Computed values

Calculations on the gas-phase dissociative electron attachment e⁻ + GeCp2 → GeCp + Cp⁻ with PBE0-D3(BJ)//ωB97X-D3(BJ) (remark: not checked against measurements) yield a 0 K thermochemical limit for the reaction of 1.01 eV.
With PBE0-D3(BJ)//ωB97X-D3(BJ), we obtain for the gas-phase dissociative ionization e⁻ + ZrCl4(SMe2) → ZrCl3(SMe2)⁺ + Cl + 2 e⁻ (remark: not checked against measurements) a 0 K thermochemical limit for the reaction of 10.76 eV.
With PBE0-D3(BJ)//ωB97X-D3(BJ), we obtain for dissociative electron attachment to gas-phase TeCl(SH) producing TeCl⁻ and SH (remark: not checked against measurements) a 0 K thermochemical limit for the reaction of 0.02 eV.
With r2SCAN-D4//ωB97X-D3(BJ), we obtain for the gas-phase dissociative electron attachment e⁻ + ZnH(NiPr2) → ZnH + NiPr2⁻ (remark: not checked against measurements) a 0 K thermochemical limit for the reaction of 2.25 eV.